## nitrogen dangling bond with three Ga neighbours plus an added F atom, near the interface of a HfO₂ on GaN(0001) stack, 1.2 Å from the HfO₂/N-face GaN(0001̄) interface (interface 2), on the GaN side
r2SCAN results
remark: one site in one model; the site was built around H, so may be tight; a lower structure may be missing; the passivant doesn't stay bonded at the defect; the defect moves or rebonds away from this site; its depth differs with its charge; not checked against measurements
binding energy (positive if bound) relative to interstitial F 5.1 Å into the GaN (Fermi level at mid-gap of GaN): 2.43 eV
binding energy (positive if bound) relative to interstitial F 5.1 Å into the GaN (Fermi level at the CBM of GaN): 2.43 eV